hydroxylated α-cristobalite SiO₂(101) (single silanols, 4.9 OH/nm²), surface O atom (bonded to Si, and to Sc of the adsorbate; 0.4 Å below the adsorbate-free surface's top heavy atom) beside the adsorbed product of the step O-Sc(C5H5)2* + O3 → O-Sc(C5H5)(C5H5O3)* (earlier: ScCp3 binds at O-H and loses Cp as CpH), coverage 0.61 per nm²
functional: HSE06 ΔSCF on r2SCAN+rVV10 geometries
remark: its lab check passed, but had no case like this; the product may have lower forms
O 1s BE (vs. E_vac of the adsorbate-free surface, one-point calibration to experiment): 535.96 eV
ΔEB(O 1s) relative to the substrate line: -1.99 eV